Calculated properties

formula  system  functional  remark  result
gaseous iPr-amd  name: the neutral radical of the N,N'-diisopropylacetamidinato ligand  G0W0@ωB97X-D3(BJ)//ωB97X-D3(BJ)  not checked against measurements  negative of the energy of occupied level 1 relative to vacuum, counted from the highest, degenerate levels grouped 9.1 eV; negative of the energy of occupied level 2 relative to vacuum, counted from the highest, degenerate levels grouped 9.4 eV; negative of the energy of occupied level 3 relative to vacuum, counted from the highest, degenerate levels grouped 9.7 eV; negative of the energy of occupied level 4 relative to vacuum, counted from the highest, degenerate levels grouped 10.1 eV; negative of the energy of occupied level 5 relative to vacuum, counted from the highest, degenerate levels grouped 10.6 eV; negative of the energy of occupied level 6 relative to vacuum, counted from the highest, degenerate levels grouped 11.3 eV
gaseous AlMe3(C2H4)  name: (ethylene)trimethylaluminium  G0W0@ωB97X-D3(BJ)//ωB97X-D3(BJ)  -  negative of the energy of occupied level 1 relative to vacuum, counted from the highest, degenerate levels grouped 9.6 eV
gaseous AsH2(CF3)  name: (trifluoromethyl)arsine  G0W0@ωB97X-D3(BJ)//ωB97X-D3(BJ)  -  negative of the energy of occupied level 1 relative to vacuum, counted from the highest, degenerate levels grouped 11.0 eV; negative of the energy of occupied level 2 relative to vacuum, counted from the highest, degenerate levels grouped 12.8 eV; negative of the energy of occupied level 3 relative to vacuum, counted from the highest, degenerate levels grouped 13.7 eV; negative of the energy of occupied level 4 relative to vacuum, counted from the highest, degenerate levels grouped 15.2 eV; negative of the energy of occupied level 5 relative to vacuum, counted from the highest, degenerate levels grouped 15.9 eV; negative of the energy of occupied level 6 relative to vacuum, counted from the highest, degenerate levels grouped 16.9 eV
gaseous CuCl(PMe3)  name: chloro(trimethylphosphine)copper  G0W0@ωB97X-D3(BJ)//ωB97X-D3(BJ)  not checked against measurements  negative of the energy of occupied level 1 relative to vacuum, counted from the highest, degenerate levels grouped 8.8 eV; negative of the energy of occupied level 2 relative to vacuum, counted from the highest, degenerate levels grouped 9.0 eV; negative of the energy of occupied level 3 relative to vacuum, counted from the highest, degenerate levels grouped 9.7 eV; negative of the energy of occupied level 4 relative to vacuum, counted from the highest, degenerate levels grouped 10.3 eV; negative of the energy of occupied level 5 relative to vacuum, counted from the highest, degenerate levels grouped 10.3 eV; negative of the energy of occupied level 6 relative to vacuum, counted from the highest, degenerate levels grouped 12.1 eV
gaseous AlH2Cl  name: chlorodihydridoaluminium  G0W0@ωB97X-D3(BJ)//ωB97X-D3(BJ)  -  negative of the energy of occupied level 1 relative to vacuum, counted from the highest, degenerate levels grouped 11.5 eV
gaseous Hf(NCO)4  name: tetrakis(isocyanato)hafnium  G0W0@ωB97X-D3(BJ)//ωB97X-D3(BJ)  not checked against measurements  negative of the energy of occupied level 1 relative to vacuum, counted from the highest, degenerate levels grouped 11.4 eV; negative of the energy of occupied level 2 relative to vacuum, counted from the highest, degenerate levels grouped 11.9 eV; negative of the energy of occupied level 3 relative to vacuum, counted from the highest, degenerate levels grouped 12.3 eV; negative of the energy of occupied level 4 relative to vacuum, counted from the highest, degenerate levels grouped 16.3 eV; negative of the energy of occupied level 5 relative to vacuum, counted from the highest, degenerate levels grouped 16.7 eV; negative of the energy of occupied level 6 relative to vacuum, counted from the highest, degenerate levels grouped 17.3 eV
gaseous LaCl3(C2H4)  name: trichloro(ethylene)lanthanum  G0W0@ωB97X-D3(BJ)//ωB97X-D3(BJ)  not checked against measurements  negative of the energy of occupied level 1 relative to vacuum, counted from the highest, degenerate levels grouped 11.1 eV; negative of the energy of occupied level 2 relative to vacuum, counted from the highest, degenerate levels grouped 11.5 eV; negative of the energy of occupied level 3 relative to vacuum, counted from the highest, degenerate levels grouped 12.0 eV; negative of the energy of occupied level 4 relative to vacuum, counted from the highest, degenerate levels grouped 12.6 eV; negative of the energy of occupied level 5 relative to vacuum, counted from the highest, degenerate levels grouped 14.7 eV; negative of the energy of occupied level 6 relative to vacuum, counted from the highest, degenerate levels grouped 16.6 eV
gaseous ClO3  name: chlorine trioxide  G0W0@ωB97X-D3(BJ)//ωB97X-D3(BJ)  not checked against measurements  negative of the energy of occupied level 1 relative to vacuum, counted from the highest, degenerate levels grouped 12.1 eV; negative of the energy of occupied level 2 relative to vacuum, counted from the highest, degenerate levels grouped 12.8 eV; negative of the energy of occupied level 3 relative to vacuum, counted from the highest, degenerate levels grouped 13.7 eV; negative of the energy of occupied level 4 relative to vacuum, counted from the highest, degenerate levels grouped 14.4 eV; negative of the energy of occupied level 5 relative to vacuum, counted from the highest, degenerate levels grouped 15.1 eV; negative of the energy of occupied level 6 relative to vacuum, counted from the highest, degenerate levels grouped 15.6 eV
gaseous Mo(C6H6)  name: (benzene)molybdenum  G0W0@ωB97X-D3(BJ)//ωB97X-D3(BJ)  not checked against measurements  negative of the energy of occupied level 1 relative to vacuum, counted from the highest, degenerate levels grouped 5.8 eV; negative of the energy of occupied level 2 relative to vacuum, counted from the highest, degenerate levels grouped 6.4 eV; negative of the energy of occupied level 3 relative to vacuum, counted from the highest, degenerate levels grouped 9.9 eV; negative of the energy of occupied level 4 relative to vacuum, counted from the highest, degenerate levels grouped 11.9 eV; negative of the energy of occupied level 5 relative to vacuum, counted from the highest, degenerate levels grouped 12.2 eV; negative of the energy of occupied level 6 relative to vacuum, counted from the highest, degenerate levels grouped 14.2 eV
gaseous ZrHCl2  name: dichlorohydridozirconium  G0W0@ωB97X-D3(BJ)//ωB97X-D3(BJ)  not checked against measurements  negative of the energy of occupied level 1 relative to vacuum, counted from the highest, degenerate levels grouped 8.1 eV; negative of the energy of occupied level 2 relative to vacuum, counted from the highest, degenerate levels grouped 11.1 eV; negative of the energy of occupied level 3 relative to vacuum, counted from the highest, degenerate levels grouped 12.3 eV; negative of the energy of occupied level 4 relative to vacuum, counted from the highest, degenerate levels grouped 12.5 eV; negative of the energy of occupied level 5 relative to vacuum, counted from the highest, degenerate levels grouped 13.0 eV; negative of the energy of occupied level 6 relative to vacuum, counted from the highest, degenerate levels grouped 13.6 eV
gaseous SiPhCl3  name: trichloro(phenyl)silane  G0W0@ωB97X-D3(BJ)//ωB97X-D3(BJ)  -  negative of the energy of occupied level 1 relative to vacuum, counted from the highest, degenerate levels grouped 9.7 eV; negative of the energy of occupied level 2 relative to vacuum, counted from the highest, degenerate levels grouped 11.5 eV; negative of the energy of occupied level 3 relative to vacuum, counted from the highest, degenerate levels grouped 11.7 eV; negative of the energy of occupied level 4 relative to vacuum, counted from the highest, degenerate levels grouped 12.0 eV; negative of the energy of occupied level 5 relative to vacuum, counted from the highest, degenerate levels grouped 12.7 eV; negative of the energy of occupied level 6 relative to vacuum, counted from the highest, degenerate levels grouped 12.7 eV
gaseous Cu(acac)(PMe3)  name: (acetylacetonato)(trimethylphosphine)copper  G0W0@ωB97X-D3(BJ)//ωB97X-D3(BJ)  not checked against measurements  negative of the energy of occupied level 1 relative to vacuum, counted from the highest, degenerate levels grouped 7.3 eV; negative of the energy of occupied level 2 relative to vacuum, counted from the highest, degenerate levels grouped 7.7 eV; negative of the energy of occupied level 3 relative to vacuum, counted from the highest, degenerate levels grouped 7.9 eV; negative of the energy of occupied level 4 relative to vacuum, counted from the highest, degenerate levels grouped 8.5 eV; negative of the energy of occupied level 5 relative to vacuum, counted from the highest, degenerate levels grouped 8.7 eV; negative of the energy of occupied level 6 relative to vacuum, counted from the highest, degenerate levels grouped 9.6 eV